Simulation summary

formula  space group  system  functional  result  measured
lithium bismuth oxide (Li3BiO4)  Fmmm  -  mBJ  strong optical absorption onset E_onset at 10 μm⁻¹ 2.817 eV; optical reflectivity at a wavelength of 589 nm 14.54 %; RI at 589 nm 2.233; k (589 nm) 0.000; RI at 193 nm 1.745; k (193 nm) 0.936  -
strontium calcium zirconium oxide (SrCaZr2O6)  Pmn2_1  -  rSCAN  strong optical absorption onset E_onset at 10 μm⁻¹ 4.831 eV; optical reflectivity at a wavelength of 589 nm 12.84 %; RI at 589 nm 2.117; k (589 nm) 0.000; RI at 193 nm 2.461; k (193 nm) 1.111  -
ZrNH  P4/nmm  -  B1WC  strong optical absorption onset E_onset at 10 μm⁻¹ 2.978 eV; optical reflectivity at a wavelength of 589 nm 25.27 %; RI at 589 nm 3.022; k (589 nm) 0.004; RI at 193 nm 2.409; k (193 nm) 1.866  -
MgGeO3 ilmenite  -  Pt incorporated on the Mg sublattice (Pt_Mg), substitution level 1/8  r2SCAN  strong optical absorption onset E_onset at 10 μm⁻¹ 4.471 eV; optical reflectivity at a wavelength of 589 nm 10.36 %; RI at 589 nm 1.949; k (589 nm) 0.006; RI at 193 nm 2.028; k (193 nm) 0.352  -
Ga2GeO5  Pnnm  -  PBEsol  strong optical absorption onset E_onset at 10 μm⁻¹ 4.305 eV; optical reflectivity at a wavelength of 589 nm 10.51 %; RI at 589 nm 1.960; k (589 nm) 0.000; RI at 193 nm 2.103; k (193 nm) 0.522  -
Te3SeO8  Pm  -  rev-vdW-DF2  strong optical absorption onset E_onset at 10 μm⁻¹ 3.397 eV; optical reflectivity at a wavelength of 589 nm 19.20 %; RI at 589 nm 2.559; k (589 nm) 0.000; RI at 193 nm 1.831; k (193 nm) 1.713  -
tetragonal SiS2  -  W incorporated on the Si sublattice (W_Si), substitution level 1/8  r2SCAN  strong optical absorption onset E_onset at 10 μm⁻¹ 2.739 eV; optical reflectivity at a wavelength of 589 nm 19.94 %; RI at 589 nm 2.614; k (589 nm) 0.002; RI at 193 nm 2.469; k (193 nm) 1.631  -
RuAl3 intermetallic  P4_2/mnm  -  HSE06  strong optical absorption onset E_onset at 10 μm⁻¹ 1.517 eV; optical reflectivity at a wavelength of 589 nm 42.10 %; RI at 193 nm 1.809; k (193 nm) 2.643  -
ordered In0.2Al0.8Sb  Imm2  -  r2SCAN  strong optical absorption onset E_onset at 10 μm⁻¹ 2.224 eV; optical reflectivity at a wavelength of 589 nm 38.74 %; RI at 589 nm 4.279; RI at 193 nm 0.830; k (193 nm) 2.265  -
ZrHfSi2O8  I-4m2  -  HSEsol  strong optical absorption onset E_onset at 10 μm⁻¹ 7.001 eV; optical reflectivity at a wavelength of 589 nm 9.191 %; RI at 589 nm 1.870; k (589 nm) 0.000; RI at 193 nm 2.234; k (193 nm) 0.000  -
Al2GaIn3As2Sb4  P1  -  PBEsol  strong optical absorption onset E_onset at 10 μm⁻¹ 1.430 eV; optical reflectivity at a wavelength of 589 nm 43.66 %; RI at 589 nm 4.115; k (589 nm) 1.746; RI at 193 nm 0.755; k (193 nm) 2.165  -
ordered Hf0.5Zr0.5S2  C2/c  -  TASK  strong optical absorption onset E_onset at 10 μm⁻¹ 2.676 eV; optical reflectivity at a wavelength of 589 nm 24.68 %; RI at 589 nm 2.974; k (589 nm) 0.000; RI at 193 nm 2.438; k (193 nm) 1.672  -
Ag2ZnMgCs2S4  C222  -  r2SCAN  strong optical absorption onset E_onset at 10 μm⁻¹ 3.627 eV; optical reflectivity at a wavelength of 589 nm 15.64 %; RI at 589 nm 2.308; k (589 nm) 0.000; RI at 193 nm 1.903; k (193 nm) 1.305  -
Y2ZnGeN4  Fmm2  -  r2SCAN  strong optical absorption onset E_onset at 10 μm⁻¹ 3.128 eV; optical reflectivity at a wavelength of 589 nm 22.01 %; RI at 589 nm 2.767; k (589 nm) 0.017; RI at 193 nm 1.982; k (193 nm) 1.533  -
Al4CdP4S  Cm  -  HSE06  strong optical absorption onset E_onset at 10 μm⁻¹ 4.021 eV; optical reflectivity at a wavelength of 589 nm 22.10 %; RI at 589 nm 2.774; k (589 nm) 0.000; RI at 193 nm 2.178; k (193 nm) 2.765  -
lead tin oxide (PbSnO3)  C2/m  -  r2SCAN  strong optical absorption onset E_onset at 10 μm⁻¹ 3.255 eV; optical reflectivity at a wavelength of 589 nm 16.30 %; RI at 589 nm 2.354; k (589 nm) 0.000; RI at 193 nm 2.219; k (193 nm) 1.069  -
YGe2TaO8  I-4m2  S substituting for O (site 1 of 2), 12.5% S  TM  strong optical absorption onset E_onset at 10 μm⁻¹ 2.964 eV; optical reflectivity at a wavelength of 589 nm 17.48 %; RI at 589 nm 2.437; k (589 nm) 0.000; RI at 193 nm 2.247; k (193 nm) 1.078  -
cesium rubidium calcium arsenide (CsRbCa2As2)  P4mm  -  HSE06  strong optical absorption onset E_onset at 10 μm⁻¹ 2.872 eV; optical reflectivity at a wavelength of 589 nm 20.65 %; RI at 589 nm 2.666; k (589 nm) 0.001; RI at 193 nm 1.057; k (193 nm) 1.359  -
MgCa2Te2S  Immm  -  TASK  strong optical absorption onset E_onset at 10 μm⁻¹ 4.416 eV; optical reflectivity at a wavelength of 589 nm 15.05 %; RI at 589 nm 2.268; k (589 nm) 0.000; RI at 193 nm 2.475; k (193 nm) 1.724  -
Pb4Sn4Se2Te3S3  Pm  -  PBEsol  strong optical absorption onset E_onset at 10 μm⁻¹ 0.951 eV; optical reflectivity at a wavelength of 589 nm 61.28 %; RI at 589 nm 4.769; k (589 nm) 3.999; RI at 193 nm 1.068; k (193 nm) 1.966  -
lutetium tantalum oxide (LuTaO4)  I4_1/a  -  PBEsol  strong optical absorption onset E_onset at 10 μm⁻¹ 4.647 eV; optical reflectivity at a wavelength of 589 nm 16.33 %; RI at 589 nm 2.356; k (589 nm) 0.000; RI at 193 nm 2.750; k (193 nm) 0.804  -
TeO2  Pmc21  -  GW (G0W0 from r2SCAN)  strong optical absorption onset E_onset at 10 μm⁻¹ 5.016 eV; optical reflectivity at a wavelength of 589 nm 13.44 %; RI at 589 nm 2.157; k (589 nm) 0.000; RI at 193 nm 2.646; k (193 nm) 1.350  TeO2 (phase not stated): refractive index 2.35 (visible)
Ga3Al3PAs5  R3  -  r2SCAN  strong optical absorption onset E_onset at 10 μm⁻¹ 2.757 eV; optical reflectivity at a wavelength of 589 nm 30.71 %; RI at 589 nm 3.484; k (589 nm) 0.091; RI at 193 nm 1.433; k (193 nm) 2.853  -
Cs2TeCl4I2  I4/mmm  -  r2SCAN  strong optical absorption onset E_onset at 10 μm⁻¹ 2.295 eV; optical reflectivity at a wavelength of 589 nm 22.11 %; RI at 589 nm 2.775; k (589 nm) 0.014; RI at 193 nm 1.527  -